CsAuHg in Imm2 | r2SCAN | enthalpy of formation: -0.26 eV/atom
BaAg2SiO4 in I222, orthorhombic | r2SCAN | enthalpy of formation: -2.02 eV/atom
PbCu2O2 in C2/c, monoclinic | r²SCAN+rVV10 | enthalpy of formation: -0.81 eV/atom
chalcopyrite CuFeSe2 | r2SCAN | enthalpy of formation: -0.36 eV/atom